Calculated properties

r²SCAN-D4/SMD//B3LYP-D4 with 12 explicit outer waters gives the binding of the CH2N5⁻ anion to [Au(CH3N5)(OH)(H2O)2]²⁺ yielding [Au(CH3N5)2(OH)2]⁺ + H2O in water (ligand, in any protonation state: 5-aminotetrazolate) (remark: the same calculation in ωB97M-V/SMD missed its lab check; the method's mean absolute error on like measurements is 2.9 log units) a log₁₀ K_bind (25 °C) of 11.3.
r²SCAN-D4/SMD//B3LYP-D4 with 12 explicit outer waters gives [Mn(C3H4N2)(H2O)5]²⁺(aq) + C3H4N2(aq) ⇌ [Mn(C3H4N2)2(H2O)4]²⁺(aq) + H2O (ligand, in any protonation state: pyrazole) (remark: the same calculation in ωB97M-V/SMD missed its lab check; the method's mean absolute error on like measurements is 2.9 log units) a log₁₀ K_bind (25 °C) of -0.6.
PBE0-D3(BJ)/SMD//B3LYP-D4 with 12 explicit outer waters predicts that the aqueous equilibrium [Mn(H2O)6]³⁺ + NO3⁻ ⇌ [Mn(NO3)(H2O)5]²⁺ + H2O (ligand, in any protonation state: nitrate) (remark: the same calculation in ωB97M-V/SMD missed its lab check; the method's mean absolute error on like measurements is 3.3 log units) has a log₁₀ K_bind (25 °C) of 0.3.
PBE0-D3(BJ)/SMD//B3LYP-D4 with 12 explicit outer waters gives the aqueous equilibrium [Ga(H2O)6]³⁺ + C6H8N3O2⁻ ⇌ [Ga(C6H8N3O2)(H2O)3]²⁺ + 3 H2O (ligand, in any protonation state: L-histidinate) (remark: the same calculation in ωB97M-V/SMD missed its lab check; the method's mean absolute error on like measurements is 3.3 log units) a log₁₀ K_bind (25 °C) of 16.3.
ωB97M-V/SMD//B3LYP-D4 with 12 explicit outer waters predicts that the aqueous-phase reaction of [Ga(NO3)2(H2O)4]⁺ with NO3⁻ giving [Ga(NO3)3(H2O)3] + H2O (ligand, in any protonation state: nitrate) (remark: this method missed its lab check; the method's mean absolute error on like measurements is 2.5 log units) has a log₁₀ K_bind (25 °C) of -5.4 and a standard Gibbs free energy of reaction at 25 °C of 30.9 kJ mol⁻¹.
ωB97M-V/C-PCM//B3LYP-D4 with no outer waters predicts that the formation of [Mn(C5H7O2)(H2O)4]²⁺ and 2 H2O from [Mn(H2O)6]³⁺ and C5H7O2⁻ in aqueous solution (ligand, in any protonation state: acetylacetonate) (remark: the same calculation in ωB97M-V/SMD missed its lab check) has a log₁₀ K_bind (25 °C) of 44.2.
LC-ωPBE-D3(BJ)/SMD//B3LYP-D4 with no outer waters gives the aqueous equilibrium [Al(C3H2O4)2(H2O)2]⁻ + C3H2O4²⁻ ⇌ [Al(C3H2O4)3]³⁻ + 2 H2O (ligand, in any protonation state: malonate) (remark: the same calculation in ωB97M-V/SMD missed its lab check; the method's mean absolute error on like measurements is 10.4 log units) a log₁₀ K_bind (25 °C) of 12.9.
r²SCAN-D4/SMD//B3LYP-D4 with 12 explicit outer waters gives the binding of the C2H3O2⁻ anion to [Y(C2H3O2)(H2O)6]²⁺ yielding [Y(C2H3O2)2(H2O)5]⁺ + H2O in water (ligand, in any protonation state: acetate) (remark: the same calculation in ωB97M-V/SMD missed its lab check; the method's mean absolute error on like measurements is 2.9 log units) a log₁₀ K_bind (25 °C) of 0.9.
ωB97M-V/SMD//B3LYP-D4 with 12 explicit outer waters gives the binding of the H2PO4⁻ anion to [Ce(H2PO4)(H2O)7]²⁺ yielding [Ce(H2PO4)2(H2O)6]⁺ + H2O in water (ligand, in any protonation state: phosphate) (remark: this method missed its lab check; the method's mean absolute error on like measurements is 2.5 log units) a log₁₀ K_bind (25 °C) of 4.3 and a standard Gibbs free energy of reaction at 25 °C of -24.7 kJ mol⁻¹.
ωB97M-V/SMD//B3LYP-D4 with 12 explicit outer waters predicts that the solution equilibrium [Pt(H2O)4]^2+ + C10H12N2O8^4- <=> [Pt(C10H12N2O8)]^2- + 4 H2O (water as solvent) (ligand, in any protonation state: ethylenediaminetetraacetate) (remark: this method missed its lab check; the method's mean absolute error on like measurements is 2.5 log units) has a log₁₀ K_bind (25 °C) of 35.4 and a standard Gibbs free energy of reaction at 25 °C of -201.9 kJ mol⁻¹.
ωB97M-V/C-PCM//B3LYP-D4 with no outer waters predicts that the formation of [Ga(C6H6NO6)(H2O)2] and 4 H2O from aqueous [Ga(H2O)6]³⁺ and C6H6NO6³⁻ (ligand, in any protonation state: nitrilotriacetate) (remark: the same calculation in ωB97M-V/SMD missed its lab check) has a log₁₀ K_bind (25 °C) of 69.1.
r²SCAN-D4/SMD//B3LYP-D4 with 12 explicit outer waters predicts that the aqueous equilibrium [Ag(C2H4NO2)(H2O)2] + C2H4NO2⁻ ⇌ [Ag(C2H4NO2)2]⁻ + 2 H2O (ligand, in any protonation state: glycinate) (remark: the same calculation in ωB97M-V/SMD missed its lab check; the method's mean absolute error on like measurements is 2.9 log units) has a log₁₀ K_bind (25 °C) of 6.3.
ωB97M-V/C-PCM//B3LYP-D4 with no outer waters gives the aqueous equilibrium [Cu(C2H3O2)2]⁻ + C2H3O2⁻ ⇌ [Cu(C2H3O2)3]²⁻ (ligand, in any protonation state: acetate) (remark: the same calculation in ωB97M-V/SMD missed its lab check) a log₁₀ K_bind (25 °C) of -6.1.
PBE0-D3(BJ)/SMD//B3LYP-D4 with 12 explicit outer waters gives the ligand-exchange equilibrium [Zn(H2O)6]²⁺ + C6H15NO3 ⇌ [Zn(C6H15NO3)(H2O)2]²⁺ + 4 H2O in water (ligand, in any protonation state: triethanolamine) (remark: the same calculation in ωB97M-V/SMD missed its lab check; the method's mean absolute error on like measurements is 3.3 log units) a log₁₀ K_bind (25 °C) of 8.8.
r²SCAN-D4/SMD//B3LYP-D4 with no outer waters predicts that the formation of [Ti(C6H6O7)(OH)(H2O)2] and 3 H2O from aqueous [Ti(H2O)6]³⁺ and C6H5O7³⁻ (ligand, in any protonation state: citrate) (remark: the same calculation in ωB97M-V/SMD missed its lab check; the method's mean absolute error on like measurements is 10.1 log units) has a log₁₀ K_bind (25 °C) of 35.7.
ωB97M-V/SMD//B3LYP-D4 with 12 explicit outer waters gives the aqueous-phase reaction of [Pb(H2PO4)(H2O)4]⁺ with H2PO4⁻ giving [Pb(H2PO4)2(H2O)3] + H2O (ligand, in any protonation state: phosphate) (remark: this method missed its lab check; the method's mean absolute error on like measurements is 2.5 log units) a log₁₀ K_bind (25 °C) of 2.5 and a standard Gibbs free energy of reaction at 25 °C of -14.4 kJ mol⁻¹.
r²SCAN-D4/SMD//B3LYP-D4 with 12 explicit outer waters predicts that the aqueous equilibrium [Ce(H2O)8]³⁺ + C4H4O4²⁻ ⇌ [Ce(C4H4O4)(H2O)8]⁺ (ligand, in any protonation state: succinate) (remark: the same calculation in ωB97M-V/SMD missed its lab check; the method's mean absolute error on like measurements is 2.9 log units; Ce's f orbital was held fixed, which can move it by several kJ/mol) has a log₁₀ K_bind (25 °C) of 5.7.
PBE0-D3(BJ)/SMD//B3LYP-D4 with no outer waters gives the aqueous-phase substitution reaction [Cu(C6H5N3)(H2O)2]⁺ + C6H5N3 → [Cu(C6H5N3)2(H2O)]⁺ + H2O (ligand, in any protonation state: benzotriazole) (remark: the same calculation in ωB97M-V/SMD missed its lab check; the method's mean absolute error on like measurements is 10.0 log units) a log₁₀ K_bind (25 °C) of 2.9.
r²SCAN-D4/SMD//B3LYP-D4 with no outer waters predicts that the binding of Br⁻ to [ZnBr(H2O)5]⁺ in water to give [ZnBr2(H2O)2] and 3 H2O (remark: the same calculation in ωB97M-V/SMD missed its lab check; the method's mean absolute error on like measurements is 10.1 log units) has a log₁₀ K_bind (25 °C) of 8.7.
r²SCAN-D4/SMD//B3LYP-D4 with no outer waters predicts that the substitution of C3H6NO2⁻ for H2O in aqueous [In(H2O)6]³⁺ to form [In(C3H7NO2)(OH)(H2O)4]²⁺ (ligand, in any protonation state: L-alaninate) (remark: the same calculation in ωB97M-V/SMD missed its lab check; the method's mean absolute error on like measurements is 10.1 log units) has a log₁₀ K_bind (25 °C) of 19.9.
PBE0-D3(BJ)/SMD//B3LYP-D4 with 12 explicit outer waters predicts that the aqueous equilibrium [Pb(SO4)(H2O)3] + SO4²⁻ + H2O ⇌ [Pb(SO4)2(H2O)4]²⁻ (ligand, in any protonation state: sulfate) (remark: the same calculation in ωB97M-V/SMD missed its lab check; the method's mean absolute error on like measurements is 3.3 log units) has a log₁₀ K_bind (25 °C) of 2.7.
ωB97M-V/SMD//B3LYP-D4 with 12 explicit outer waters plus a DLPNO-CCSD(T) correction found without them predicts that the substitution of C3H3N2⁻ for H2O in aqueous [Rh(H2O)6]³⁺ to form [Rh(C3H4N2)(OH)(H2O)4]²⁺ (ligand, in any protonation state: pyrazole) (remark: the same calculation in ωB97M-V/SMD missed its lab check; the method's mean absolute error on like measurements is 2.3 log units) has a log₁₀ K_bind (25 °C) of 21.8.
PBE0-D3(BJ)/SMD//B3LYP-D4 with 12 explicit outer waters predicts that the binding of the C2H3O2⁻ anion to [VO(H2O)5]²⁺ yielding [VO(C2H3O2)(H2O)4]⁺ + H2O in water (ligand, in any protonation state: acetate) (remark: the same calculation in ωB97M-V/SMD missed its lab check; the method's mean absolute error on like measurements is 3.3 log units; a structure keeps a stray imaginary mode) has a log₁₀ K_bind (25 °C) of 5.6.